First-principles data

According to HSE06 hybrid DFT, the vacancy-aluminum pair (VZn–AlGa) in InGaZnO$_{4}$ (P2/m, no. 10) (Ga and Zn ordered in rows, charge -1, spin 1/2, about C1 symmetry, nucleus: O with 2 Ga at 1.87 to 2.15 Å and 2 Zn at 2.00 to 2.03 Å, 2.54 Å from the atom with the most spin) (remark: this charge is never the stable one) has a principal ¹⁷O hyperfine value (smallest in size) of 2.38 MHz, a principal ¹⁷O hyperfine value (middle in size) of 2.58 MHz, a principal ¹⁷O hyperfine value (largest in size) of -35.5 MHz and a core-polarization part of the isotropic ¹⁷O hyperfine coupling of 10.5 MHz.